First-principles data

TiPtSF6 [P-1, no. 2] by r²SCAN+U+rVV10 => V/N 14.3 Å³/atom
Fe12CsSi16O48 [P1, no. 1] by r²SCAN+U+rVV10 => enthalpy of formation -2.53 eV per atom
HgC4F6 [P-1, no. 2] by rev-vdW-DF2 => ρ 3.74 g cm⁻³, decomposition energy (negative if stable) 485 meV per atom
NaYCoWO6 [P21] by r²SCAN+U => largest atomic magnetic moment 2.61 μB, μ0M 0.00 T, energy gain of the FM state over the most stable alternative spin configuration -3 meV per magnetic atom
BiGaCdSe [P63mc, no. 186] by r²SCAN+D4 => compression modulus 48 GPa
K2CsAs [Fm-3m, no. 225] by AFQMC on cohesion (with the RPA's size correction) => atomisation energy per atom calculated with AFQMC 1.75 eV per atom, proportion of the cohesion energy arising from correlation effects 64 %
CuSc2Te2F4 [P4mm] by r²SCAN+rVV10 => total magnetic moment per atom 0.00 μ_B/atom
CuCd3O4 [Pm] by r²SCAN+U => V/N 14.5 Å³/atom